Computed values

With PBEsol, we obtain for the (110) surface of IrCo2Ga3 in P4/mmm (6.2 Å film) a work function Φ of 4.98 eV. With r²SCAN, we obtain for the NiPb3P4 (100) surface in I-42m (5.9 Å thick film) a work function Φ of 4.32 eV. Calculations on a slab cut parallel to the (0001) plane of MgAl2 (around 7 Å thick, {111} surface in the parent cubic setting, substitutional In on the outermost Al sites) with PBE (remark: doubtful) yield a work function Φ of 3.67 eV. With PBE+D3(BJ), we obtain for the (001) surface of Li2AgSn2 in I41/amd (5.0 Å film) a work function Φ of 3.44 eV. Calculations on the IrCu2Al3 (010) surface in Cmmm (18.8 Å thick film) with optB88-vdW yield a work function Φ of 4.72 eV. Calculations on the (100) surface of orthorhombic NiGe in Pnma (8.0 Å film) with r²SCAN+rVV10 yield a work function Φ of 4.83 eV. Calculations on a 2D slab of Ta3BrCl7 with PBEsol (remark: doubtful) yield a work function Φ of 4.05 eV. Calculations on the (001) surface of orthorhombic PtSi in Pnma (14.8 Å film) with PBE yield a work function Φ of 4.75 eV. As measured, PtSi (Pnma) has a work function of 5.4 eV (approximate mid-value of reported values). With revPBE+D3(BJ), we obtain for the Ag2CuAl2 (001) surface in Immm (6.8 Å thick film) a work function Φ of 4.25 eV. Calculations on a slab cut parallel to the (001) plane of VNi2 (ca. 8 Å thick, outermost nickel exchanged for silver) with PBEsol yield a work function Φ of 4.49 eV. With PBE, we obtain for the cubic VFeSb (110) surface (4.1 Å thick film) (remark: doubtful) a work function Φ of 4.23 eV. With r²SCAN, we obtain for the Cr2In (110) surface in I4/mmm (8.5 Å thick film) a work function Φ of 4.73 eV. Calculations on a 2D slab of HfZrTaSe6 in Cm (N = 2 layers) with optB88-vdW yield a work function Φ of 5.15 eV. Calculations on the Au2Cu5 (100) surface in C2/m (4.4 Å thick film) with PBEsol yield a work function Φ of 4.96 eV. With PBEsol, we obtain for a slab cut parallel to the (110) plane of SrCd (ca. 11 Å thick, outermost strontium exchanged for lanthanum) a work function Φ of 3.16 eV. Calculations on a 2D slab of In2AsBi with r²SCAN+rVV10 (remark: doubtful) yield a work function Φ of 4.32 eV.